DFT results

When the (100) face of cesium strontium bromide (CsSrBr3) (Pnma, #62) (8.4 Å thick film) is calculated with PBEsol, the mean distance to the closest neighbouring atom is 3.034 Å, the distance between the top and bottom atomic planes of the slab is 7.129 Å and the smallest interatomic separation is 2.873 Å.
We ran PBE on the (110) face of ZrSnSe4 (Imma, #74) (8.2 Å thick film) and found that its mean distance to the closest neighbouring atom is 2.603 Å, its distance between the top and bottom atomic planes of the slab is 6.383 Å and its smallest interatomic separation is 2.559 Å.
We ran PBE on the (11-20) face of TaVN2 (P-6m2, #187) (7.2 Å thick film) and found that its mean distance to the closest neighbouring atom is 2.038 Å, its distance between the top and bottom atomic planes of the slab is 5.719 Å and its smallest interatomic separation is 1.922 Å.
When a sheet of 1T-SnSe2 (P-3m1) (2 layers) is calculated with PBE+D3(BJ), the mean distance to the closest neighbouring atom is 2.730 Å, the thickness t measured between outermost atomic centres is 9.196 Å and the average layer-to-layer distance is 6.001 Å.
We ran PBE+D3(BJ) on a two-dimensional crystal of SnSSe (P3m1, #156) (thickness of 4 layers) and found that its mean distance to the closest neighbouring atom is 2.638 Å, its thickness t measured between outermost atomic centres is 20.86 Å and its average layer-to-layer distance is 5.929 Å.
We ran LDA on the (100) face of In2GaAl3As6 (C2/m, #12) (20.4 Å thick film) and found that its mean distance to the closest neighbouring atom is 2.596 Å, its distance between the top and bottom atomic planes of the slab is 19.36 Å and its smallest interatomic separation is 2.455 Å.
When the (110) face of Ti2ZnSn (Pmmm, #47) (11.8 Å thick film) is calculated with PBEsol, the mean distance to the closest neighbouring atom is 2.774 Å, the distance between the top and bottom atomic planes of the slab is 10.28 Å and the smallest interatomic separation is 2.702 Å.
We ran PBEsol on the (100) face of MoGeSi (Pnma, #62) (6.2 Å thick film) and found that its mean distance to the closest neighbouring atom is 2.506 Å, its distance between the top and bottom atomic planes of the slab is 5.119 Å and its smallest interatomic separation is 2.461 Å.
When the (110) face of tungsten (W) (Im-3m, #229) (4.5 Å thick film) is calculated with PBEsol, the mean distance to the closest neighbouring atom is 2.589 Å, the distance between the top and bottom atomic planes of the slab is 2.053 Å and the smallest interatomic separation is 2.589 Å.
When the (010) face of PdNiGe2 (Pmc2_1, #26) (12.0 Å thick film) is calculated with PBEsol, the mean distance to the closest neighbouring atom is 2.396 Å, the distance between the top and bottom atomic planes of the slab is 10.73 Å and the smallest interatomic separation is 2.343 Å.
When a (100) film of PtPd (about 9 Å thick ({111} on the underlying cubic axes), with Ni for the outermost Pd) is calculated with PBE, the mean distance to the closest neighbouring atom is 2.666 Å, the thickness t measured between outermost atomic centres is 6.726 Å and the substituent–host nearest-neighbor distance in the film is 2.629 Å.
We ran PBEsol on the (11-20) face of ordered Zr0.5Ti0.5N (P-6m2, #187) (9.1 Å thick film) and found that its mean distance to the closest neighbouring atom is 2.082 Å, its distance between the top and bottom atomic planes of the slab is 7.730 Å and its smallest interatomic separation is 1.964 Å.
We ran PBEsol on the (100) face of LaRh2InSb (I4mm, #107) (6.6 Å thick film) and found that its mean distance to the closest neighbouring atom is 2.621 Å, its distance between the top and bottom atomic planes of the slab is 5.053 Å and its smallest interatomic separation is 2.467 Å.
We ran PBEsol on the (11-20) surface of millerite (NiS) (R3m) (14.1 Å film) and found that its mean distance to the closest neighbouring atom is 2.192 Å, its distance between the top and bottom atomic planes of the slab is 12.75 Å and its smallest interatomic separation is 2.162 Å.
When the (110) face of CuInAl (F-43m, #216) (4.3 Å thick film) is calculated with PBE, the mean distance to the closest neighbouring atom is 2.596 Å, the distance between the top and bottom atomic planes of the slab is 2.557 Å and the smallest interatomic separation is 2.543 Å.
When the (001) face of Ti2MoSi6 (C222, #21) (19.4 Å thick film) is calculated with r²SCAN, the mean distance to the closest neighbouring atom is 2.541 Å, the distance between the top and bottom atomic planes of the slab is 17.40 Å and the smallest interatomic separation is 2.523 Å.
When the (001) face of scheelite-type silver perrhenate (14.5 Å thick film) is calculated with PBE, the mean distance to the closest neighbouring atom is 1.876 Å, the distance between the top and bottom atomic planes of the slab is 13.69 Å and the smallest interatomic separation is 1.731 Å.
We ran PBE on the (11-20) face of HfMoN2 (P-6m2, #187) (3.6 Å thick film) and found that its mean distance to the closest neighbouring atom is 2.044 Å, its distance between the top and bottom atomic planes of the slab is 2.420 Å and its smallest interatomic separation is 2.020 Å.
When the (100) surface of HfZrSe4 (I-4m2) (10.5 Å film) is calculated with PBEsol, the mean distance to the closest neighbouring atom is 2.543 Å, the distance between the top and bottom atomic planes of the slab is 8.777 Å and the smallest interatomic separation is 2.473 Å.
When the (110) surface of zinc-blende GaP (F-43m) (11.7 Å film) is calculated with PBE, the mean distance to the closest neighbouring atom is 2.363 Å, the distance between the top and bottom atomic planes of the slab is 10.15 Å and the smallest interatomic separation is 2.344 Å.
When a (001) surface slab of indium (In) (approx. thickness 13 Å, Sb instead of the outermost In) is calculated with PBE, the mean distance to the closest neighbouring atom is 3.181 Å, the thickness t measured between outermost atomic centres is 10.79 Å and the substituent–host nearest-neighbor distance in the film is 3.087 Å.
When the (110) surface of KNaLi2Te2 (Pmma) (7.0 Å film) is calculated with PBEsol, the mean distance to the closest neighbouring atom is 2.862 Å, the distance between the top and bottom atomic planes of the slab is 5.098 Å and the smallest interatomic separation is 2.621 Å.
When the (11-20) face of Al2NP (R3m, #160) (6.9 Å thick film) is calculated with PBEsol, the mean distance to the closest neighbouring atom is 1.972 Å, the distance between the top and bottom atomic planes of the slab is 6.326 Å and the smallest interatomic separation is 1.821 Å.
We ran PBE+D3(BJ) on a sheet of 3R-WS2 (R3m) (2 layers) and found that its mean distance to the closest neighbouring atom is 2.409 Å, its thickness t measured between outermost atomic centres is 9.221 Å and its average layer-to-layer distance is 6.069 Å.
We ran PBEsol on the (0001) face of nickel disilicide (NiSi2) (P-3m1, #164) (21.2 Å thick film) and found that its mean distance to the closest neighbouring atom is 2.358 Å, its distance between the top and bottom atomic planes of the slab is 19.54 Å and its smallest interatomic separation is 2.319 Å.
We ran PBE on the (110) face of fergusonite yttrium niobate (C2/c, #15) (14.4 Å thick film) and found that its mean distance to the closest neighbouring atom is 1.949 Å, its distance between the top and bottom atomic planes of the slab is 13.52 Å and its smallest interatomic separation is 1.842 Å.
We ran r2SCAN+D3(BJ) on a two-dimensional crystal of ZrSn3Se8 (P-3m1, #164) (thickness of 2 layers) and found that its mean distance to the closest neighbouring atom is 2.698 Å, its thickness t measured between outermost atomic centres is 9.401 Å and its average layer-to-layer distance is 6.232 Å.
When the (11-20) face of NiCuAl (P3m1, #156) (6.7 Å thick film) is calculated with PBE, the mean distance to the closest neighbouring atom is 2.421 Å, the distance between the top and bottom atomic planes of the slab is 5.763 Å and the smallest interatomic separation is 2.333 Å.
We ran PBE on a (0001) film of Pb (about 12 Å thick, with Li for the outermost Pb) and found that its mean distance to the closest neighbouring atom is 3.067 Å, its thickness t measured between outermost atomic centres is 7.383 Å and its substituent–host nearest-neighbor distance in the film is 3.067 Å.
When the (010) face of AuAlAsBr (Cc, #9) (13.7 Å thick film) is calculated with PBEsol, the mean distance to the closest neighbouring atom is 2.430 Å, the distance between the top and bottom atomic planes of the slab is 13.19 Å and the smallest interatomic separation is 2.351 Å.
We ran PBEsol on the (100) face of Ni3Fe (I4/mmm, #139) (3.5 Å thick film) and found that its mean distance to the closest neighbouring atom is 2.372 Å, its distance between the top and bottom atomic planes of the slab is 1.662 Å and its smallest interatomic separation is 2.368 Å.
When the (11-20) surface of TiCoNi2Al2 (P3m1) (6.2 Å film) is calculated with PBE, the mean distance to the closest neighbouring atom is 2.453 Å, the distance between the top and bottom atomic planes of the slab is 4.235 Å and the smallest interatomic separation is 2.371 Å.